First-principles data

Calculations on Ga4As3Sb (Pm) with r2SCAN meta-GGA yield a mean atomic volume of 24.2 Å^3/atom. With optB88-vdW, we obtain for a neutral C interstitial in Mo6CoPt (P4/mmm) (32-atom supercell) an electronic DOS in a window of about ±0.4 eV centered on the Fermi energy of 0.971 states/eV per atom. With TASK, we obtain for CsMg3CdAs3 (Pmm2) a calculated largest gap near EF of 2.172 eV and a calculated energy gap between occupied and unoccupied states of 2.172 eV. Calculations on Zr3Ni4Ge2Si2 (Immm) with vdW-DF-C09 (remark: doubtful: it includes the strain energy of another functional's geometry) yield a heat of formation of -0.88 eV atom⁻¹. With MS-B86bl, we obtain for a Nb-for-Co substitution in L12 TaCo3 (Pm-3m) (sublattice concentration 1/24) (remark: doubtful: a missing or small moment may come from starting with too little spin, or none) an electronic DOS in a window of about ±0.4 eV centered on the Fermi energy of 0.763 states/eV per atom. Calculations on a (100) film of YZnGa3 (about 8 Å thick, with In for the outermost Ga) with r2SCAN meta-GGA yield an electronic DOS in a window of about ±0.2 eV centered on the Fermi energy of 0.360 states/eV per atom. Calculations on Ir substituting for Pt (next to 4 Pt and 8 W) in WPt (Amm2) (1 in 18) with DFT-LDA (remark: doubtful: it includes the strain energy of another functional's geometry) yield a substitution energy of 0.07 eV. Calculations on Fe4P2O11 (P-1) with SevenNet-l3i5 (machine-learned potential) (remark: not the ground state) yield a mean atomic volume of 11.1 Å^3/atom. Calculations on the neutral Ti vacancy (6-fold site) in Ti3Nb2Al2C3 (R-3m) (40-atom cell, μi = μi(pure element)) with WC (remark: doubtful: it includes the strain energy of another functional's geometry) yield a defect formation enthalpy ΔHf of 7.07 eV. Calculations on a S-for-Se substitution in B4 MgSe (doped with 4.17% sulfur) with HSE06 hybrid DFT yield a lattice constant a of 4.220 Å, a lattice parameter c of 6.798 Å, an average nearest-neighbor distance at the 4-coordinate dopant site of 2.477 Å and a volumetric strain based on volume per atom of -0.631 %. With HSE06 hybrid DFT, we obtain for a Pt-for-Pd substitution in LaYPd2 (P4/mmm) (sublattice concentration 1/16) (remark: doubtful: it includes the strain energy of another functional's geometry) a substitution energy of -0.69 eV. Calculations on a Mg-for-In substitution in Hf3Ti2In3 (P63/mcm) (doped with 16.7% magnesium) with HSE12 yield an electronic DOS in a window of about ±0.4 eV centered on the Fermi energy of 0.734 states/eV per atom. With r2SCAN meta-GGA, we obtain for Nb substituting for Ta in TaIrCo (P63/mmc) (8.33% Nb) a lattice constant a of 4.232 Å, a lattice parameter c of 5.333 Å, an average nearest-neighbor distance at the 11-coordinate dopant site of 2.670 Å and a volumetric strain based on volume per atom of 0.029 %. Calculations on the (100) CsHO surface (Pnma) (6.6 Å thin film) with r2SCAN meta-GGA yield a calculated Eg^dir of 3.302 eV. In experiments on MgGa2O4 (Fd-3m), the C11 is 280.2 GPa (spinel, single crystal, 295 K, resonant ultrasound spectroscopy), the C12 is 148 GPa (spinel, single crystal, 295 K, resonant ultrasound spectroscopy) and the C44 is 129.87 GPa (spinel, single crystal, 295 K, resonant ultrasound spectroscopy). Calculations on spinel MgGa2O4 (Fd-3m) with SevenNet-l3i5 (machine-learned potential) yield a Hill shear modulus of 70.40 GPa, an E_Hill of 184.3 GPa, an elastic modulus C11 of 216.2 GPa, an elastic modulus C12 of 133.3 GPa, an elastic modulus C44 of 100.4 GPa and a VRH Poisson's ratio of 0.309. With HSE06 hybrid DFT, we obtain for the neutral Sc vacancy (11-fold site) in Sc6PdSi2 (P31m) (27-atom supercell) an electronic DOS in a window of about ±0.4 eV centered on the Fermi energy of 0.708 states/eV per atom. With sX-LDA, we obtain for CsAcSSe (R3m) a calculated band gap of 3.10 eV. With DFT-LDA, we obtain for Sb substituting for In (11-fold site) in Pd2In3 (P-3m1) (1 in 18) (remark: doubtful) an electronic DOS in a window of about ±0.4 eV centered on the Fermi energy of 0.318 states/eV per atom. Calculations on the (110) surface of BaCuBi (I41md) (8.3 Å film) with DFT-LDA yield an ionization potential (IP) of 3.34 eV. With MACE-MPA-0 (machine-learned potential), we obtain for the (010) Y3GaSe2 surface (Immm) (14.4 Å thin film) a γ_surf of 0.72 J m-2. Calculations on La5Co2Te (Fmmm) with DFT (PBEsol) yield a lattice constant a of 11.12 Å, a cell length b of 11.16 Å and a lattice parameter c of 13.52 Å. Calculations on a Cu-for-Sn substitution in Ti2Sn (P63/mmc) (sublattice concentration 1/12) with r2SCAN meta-GGA yield a lattice constant a of 4.703 Å, a lattice parameter c of 5.620 Å, an average nearest-neighbor distance at the 11-coordinate dopant site of 2.841 Å and a volumetric strain based on volume per atom of -1.113 %. Calculations on Mg5ZnGe3O12 (P1) with PBEsol+D3(BJ) yield an effective mass of electrons of 0.37 m0. With GAM, we obtain for Sc2VFeO6 (P21/c) a magnetization M of 0.62 μB per atom.